Calculated properties

RPBE//rev-vdW-DF2 run on Mo((CH3)3CN)2(N(CH3)2)2 adsorbed on Mo(110) precovered with 9.1 NH per nm², surface cell area 1.75 nm² (remark: the same calculation in rev-vdW-DF2 missed its lab check on clean surfaces; it may split as it lands; it binds differently on the clean surface) finished: ΔΔE_ads vs. clean surface (positive = weaker binding) = 1.05 eV
rev-vdW-DF2 run on N2 adsorbed on Ru(0001) precovered with 1.9 (EtCp) per nm², 1.59 nm² cell (remark: this method missed its lab check on clean surfaces; the clean surface's cell may differ in width) finished: ΔΔE_ads vs. clean surface (positive = weaker binding) = -0.10 eV